First-principles data

cubic Al4 As3 Sb1 in P-43m, no. 215
functional: PBE+D3(BJ)
effective mass of electrons: 0.16 mₑ

monoclinic Ge1 N8 Si5 in Pm, no. 6, V_N⁰ (site 2 of 8), 28-atom supercell
functional: r2SCAN
cell spin magnetic moment: 1 Bohr magnetons
largest atomic spin magnetic moment: 0.226 Bohr magnetons

monoclinic Ni1 O6 P2 in C2/c, no. 15, V_Ni⁰ (site 2 of 2), 36-atom supercell
functional: r2SCAN
cell spin magnetic moment: 6 Bohr magnetons
largest atomic spin magnetic moment: 1.922 Bohr magnetons

tetragonal Ca1 Mg1 O2 in P4/mmm, no. 123
functional: PBEsol
enthalpy of mixing ΔH_mix from the Fm-3m end members CaO and MgO: 150.1 meV/atom